DFT results

Q: What does DFT-r2SCAN give for Al on Sc's site next to a vacancy of O in cubic Sc2O3 (space group Ia-3) (charge 0, on the Sc site with 6 O at 2.12 Å, atom: Sc with 5 O at 2.07 to 2.15 Å, 2.1 Å from the defect) (remark: the vacancy's electrons may be shared out unevenly)?
A: The Bader charge of Sc (ground state) is 1.56 e and the change in the Bader charge of Sc (from the perfect crystal) is -0.51 e.

Task: estimate the DFT-r2SCAN result for vacancy-mediated migration of Sc in NbAl3 (niobium trialuminide) (space group I4/mmm) (substituting for Al, as a complex with a vacant Al site).
Answer: Bader charge of Sc (in the lowest state) 1.28 e, magnetic moment of Sc (in the lowest state) 0 μB, relaxation volume (in the lowest state) 5.4 Å³, shortest Sc-Nb distance (in the lowest state) 2.80 Å and shortest Sc-Al distance (in the lowest state) 2.89 Å

Q: What does DFT-r2SCAN give for the Sc-Cl pair (ScSi–ClC) in 4H-carborundum (space group P63mc) (4H polytype, charge 0, on the C site with 4 Si at 1.89 Å and the Si site with 4 C at 1.88 to 1.89 Å, atom: Sc with 4 C at 2.06 to 2.40 Å and 1 Cl at 2.47 Å, part of the defect)?
A: The Bader charge of Sc (ground state) is 1.67 e.

Q: What does r2SCAN+rVV10 give for one Sc atom on free-standing monolayer 1T-PtSe2 with one Pt vacancy (where it lands from above) (remark: the atom pulls one of the sheet's from its place)?
A: The Bader charge of Sc is 1.79 e, the Hirshfeld moment of Sc is 0.02 μB, the net spin moment is 1 μB and the shortest Sc-Se distance is 2.70 Å.

Q: What does DFT-r2SCAN give for Sc on Ga's site next to Si on Ga's site in wurtzite GaN (space group P63mc) (charge +1, atom: Sc with 4 N at 2.04 to 2.12 Å, part of the defect)?
A: The Bader charge of Sc (ground state) is 1.88 e.

Task: estimate the DFT-r2SCAN result for Sc_i in amorphous La2O3 (charge state +3, averaged over cells) (remark: a learned potential made the glass).
Answer: Bader charge of Sc (at the start of migration) 2.05 e, net spin moment (at the start of migration) 0.0 μB, distance from Sc to its nearest atom (at the start of migration) 1.99 Å and strain energy of the glass (at the start of migration) 3.46 eV

Q: What does DFT-r2SCAN give for the vacancy-Sc pair (VO–ScMg) in periclase (magnesia) (charge +1, atom: Sc with 5 O at 2.10 Å, part of the defect)?
A: The Bader charge of Sc (ground state) is 0.73 e.